DFT results

diiron nitride (Fe2N) (space group P-3m1) by PET-OMat-S (machine-learned potential) -> relative energy E_rel (reference: P-31m structure) 110.8 meV per atom